* OH-terminated amorphous TiO2 (4.1 OH nm⁻²), tricarbonyl(2,3-dimethylbutadiene)ruthenium adsorbed, surface cell area 1.46 nm²: r2SCAN+rVV10 (remark: one patch of a glass that a learned potential made) shift in the slab cell's dipole moment caused by adsorption (positive end towards vacuum counted as positive) -0.15 e Å, ΔE_ZPE of adsorption 0.02 eV, ΔS_ads (harmonic, 250 °C, 1 bar) -197 J/(mol K)
* bare (110) face of molybdenum, RuO4 adsorbed, surface cell area 1.12 nm²: r2SCAN+rVV10 shift in the slab cell's dipole moment caused by adsorption (positive end towards vacuum counted as positive) -0.30 e Å, adsorption-induced change in work function, ΔW 0.44 eV, ΔE_ZPE of adsorption -0.01 eV, ΔS_ads (harmonic, 250 °C, 1 bar) -182 J/(mol K)
* β-Si3N4(0001) with 6.0 OH and 6.0 NH per nm², dicarbonyl(methylcyclopentadienyl)(nitrosyl)molybdenum adsorbed, 1.50 nm² cell: r2SCAN+rVV10 (remark: the slab has a lower form) shift in the slab cell's dipole moment caused by adsorption (positive end towards vacuum counted as positive) 0.48 e Å, ΔE_ZPE of adsorption 0.02 eV, ΔS_ads (harmonic, 250 °C, 1 bar) -189 J/(mol K)
* OH-terminated amorphous HfO2 (6.7 OH nm⁻²), ZrCl4 adsorbed, surface cell area 1.19 nm²: r2SCAN+rVV10 (remark: includes a surface proton's move; one patch of a glass that a learned potential made) shift in the slab cell's dipole moment caused by adsorption (positive end towards vacuum counted as positive) -0.79 e Å, ΔE_ZPE of adsorption 0.09 eV, ΔS_ads (harmonic, 250 °C, 1 bar) -210 J/(mol K)
* bare (110) face of tungsten, SiH3(NSi2H6) adsorbed, surface cell area 1.13 nm²: r2SCAN+rVV10 shift in the slab cell's dipole moment caused by adsorption (positive end towards vacuum counted as positive) 0.22 e Å, adsorption-induced change in work function, ΔW -0.36 eV, ΔE_ZPE of adsorption -0.13 eV, ΔS_ads (harmonic, 250 °C, 1 bar) -256 J/(mol K)
* OH-terminated amorphous Al2O3 (7.2 OH nm⁻²), H2 adsorbed on a full inhibitor layer of ethanol (bound by EtOH + OH* → C2H5O* + H2O; 5.4 per nm²), surface cell area 1.11 nm²: r2SCAN+rVV10 (remark: one patch of a glass that a learned potential made; the reference surface relaxed to a lower form; the slab has a lower form) shift in the slab cell's dipole moment caused by adsorption (positive end towards vacuum counted as positive) -0.01 e Å, ΔE_ZPE of adsorption 0.09 eV, ΔS_ads (harmonic, 250 °C, 1 bar) -95 J/(mol K)
* OH-terminated amorphous SiO2 (4.1 OH nm⁻²), diethyl disulfide adsorbed, surface cell area 1.45 nm²: r2SCAN+rVV10 (remark: one patch of a glass that a learned potential made; the slab has a lower form) shift in the slab cell's dipole moment caused by adsorption (positive end towards vacuum counted as positive) 0.05 e Å, ΔE_ZPE of adsorption 0.03 eV, ΔS_ads (harmonic, 250 °C, 1 bar) -169 J/(mol K)
* Si(100)-(2×1) with two Cl per dimer, one on each dimer atom, AsH3 adsorbed, surface cell area 1.18 nm²: r2SCAN+rVV10 shift in the slab cell's dipole moment caused by adsorption (positive end towards vacuum counted as positive) 0.03 e Å, ΔE_ZPE of adsorption 0.02 eV, ΔS_ads (harmonic, 250 °C, 1 bar) -107 J/(mol K)